DFT results

zircon (ZrSiO$_4$), P replacing Zr | DD-RSH-CAM (remark: the carriers may be the host's own; a charge may not be stable; this method missed its lab check) | lowest stable charge state q -3 e
elemental silicon (Si), substitutional Hf impurity | DFT-HSE06 | lowest stable charge state q 0.00 e
ordered Ge$_{0.25}$Si$_{0.75}$ (space group P-4m2), Sr replacing Ge, ordered alloy | r²SCAN with HSE06 band edges (remark: a charge may not be stable; a further charge may be stable; this method missed its lab check) | lowest stable charge state q -2 e
α-AlF3 (space group R-3c), interstitial Ru | DFT-HSE06 (remark: a lower state may be missing; a further charge may be stable; this method missed its lab check) | lowest stable charge state q -2 e
MgO (space group Fm-3m), interstitial Ti | r²SCAN with HSE06 band edges (remark: a lower state may be missing; a further charge may be stable) | lowest stable charge state q 0.00 e
sinoite (disilicon dinitride oxide), Ni replacing Si | r²SCAN with HSE06 band edges (remark: a charge may not be stable; the carriers may be the host's own; a further charge may be stable; this method missed its lab check) | lowest stable charge state q -3 e
normal spinel magnesium aluminum oxide, Cr at an interstitial site | DD-RSH-CAM (remark: a lower state may be missing; this method missed its lab check) | lowest stable charge state q -3 e
gallium(III) antimonide (GaSb), Mo at an interstitial site | DD-RSH-CAM (remark: a lower state may be missing; this method missed its lab check) | lowest stable charge state q 0.00 e